Simulation summary

CuNi4O5 (C2/m) / r²SCAN+rVV10 / largest atomic moment 1.57 μB / magnetisation 0.00 T
Ni8B (Fm-3m, #225) / DFT-r2SCAN / largest atomic moment 0.83 μB / magnetisation 0.45 T / size of the spin polarisation at Fermi level 70 % / lead of parallel spins over the best other order 84.4 meV per magnetic atom